Calculated properties

At the r2SCAN+U level, CsLuFeO3 (space group Cmcm) shows a mean Bader basin volume (Cs) of 33.9 Å³, a mean Bader basin volume (Lu) of 12.3 Å³, a mean Bader basin volume (Fe) of 10.9 Å³ and a mean Bader basin volume (O) of 16.5 Å³. At the r2SCAN level, Ho2S3 (space group P21/m) shows a mean Bader basin volume (Ho) of 15.4 Å³ and a mean Bader basin volume (S) of 28.8 Å³.